According to HSE06, rhombohedral Al1 C1 Hf2 (R3m, #160) has a ΔHf of -0.76 eV per atom.
At the SOGGA level, tetragonal Ba1 In1 O1 Sr2 (P4/mmm, #123) shows a ΔHf of -1.28 eV per atom.
According to LDA, orthorhombic I1 O3 Rb1 (Pmn21, #31) (remark: doubtful: it includes the strain energy of another functional's geometry) has a ΔHf of -1.14 eV per atom.
At the PBEsol level, Sc3NiPt2 (P-3m1) shows a ΔHf of -0.98 eV per atom.
At the MACE-MPA-0 (machine-learned potential) level, triclinic Cu1 Hg2 In1 S3 Te1 (P1, #1) shows a ΔHf of -0.28 eV per atom.
At the TPSS level, Ca2HgPb (Fm-3m) shows a ΔHf of -0.61 eV per atom.
At the HSE06 level, hexagonal In3 Li1 Sc3 Si2 (P-62m, #189) shows a ΔHf of -0.47 eV per atom.
According to r2SCAN, monoclinic F1 Mg1 O4 P1 Sr1 (C2/c, #15) has a ΔHf of -3.22 eV per atom.
According to r2SCAN-L, tetragonal Pd1 Sb3 Zr2 (P-4m2, #115) (remark: doubtful: it includes the strain energy of another functional's geometry) has a ΔHf of -0.62 eV per atom.
According to LDA, HgPbO3 (R3c) has a ΔHf of -1.08 eV per atom.
At the RPA@r2SCAN level, tetragonal Bi1 Ta1 Ti2 (P4/mmm, #123) shows a ΔHf of -0.15 eV per atom.
According to SevenNet-0 (machine-learned potential), monoclinic Al2 Hf1 O5 (C2/c, #15) has a ΔHf of -3.16 eV per atom.
According to PET-OMat-S (machine-learned potential), cubic ordered PtAl0.75Ga0.25 (Im-3m, #229) has a ΔHf of -0.81 eV per atom.
According to HSE06, cubic Ga1 Nb1 Pt1 (F-43m, #216) (remark: doubtful: it includes the strain energy of another functional's geometry) has a ΔHf of -0.78 eV per atom.
At the PET-OMat-S (machine-learned potential) level, orthorhombic ordered ZnS0.75Te0.25 (Pmm2, #25) (remark: doubtful: it includes the strain energy of another functional's geometry) shows a ΔHf of -0.50 eV per atom.
According to PET-OMat-S (machine-learned potential), orthorhombic Ni2 Si1 Zr2 (Immm, #71) has a ΔHf of -0.67 eV per atom.
According to r2SCAN, tetragonal In4 Lu1 Sc3 (I4/mmm, #139) has a ΔHf of -0.53 eV per atom.
According to LAK, Be4Br6ICl (P1) (remark: doubtful: it includes the strain energy of another functional's geometry) has a ΔHf of -1.25 eV per atom.
According to HSE06, tetragonal Ga5 Hf1 Ru1 (P4/mmm, #123) has a ΔHf of -0.45 eV per atom.
At the SCAN+rVV10 level, LiAlSi2O6 (C222) (remark: doubtful: it includes the strain energy of another functional's geometry) shows a ΔHf of -3.13 eV per atom. Experimentally, LiAlSi2O6 (α-spodumene, C2/c) has a formation enthalpy of -3055 kJ/mol.
According to AM05, orthorhombic ordered LaSb0.2P0.8 (Immm, #71) (remark: doubtful: it includes the strain energy of another functional's geometry) has a ΔHf of -1.43 eV per atom.
According to SevenNet-l3i5 (machine-learned potential), tetragonal Al1 Ca2 Nb1 O6 (I4/m, #87) has a ΔHf of -2.94 eV per atom.
At the PBEsol level, Fe2Co3Mn (P4mm) (remark: doubtful) shows a ΔHf of 0.03 eV per atom.
According to PET-MAD-S 1.6+D3(BJ) (machine-learned potential), triclinic Br5 I1 Na2 Pt1 (P1, #1) has a ΔHf of -1.18 eV per atom.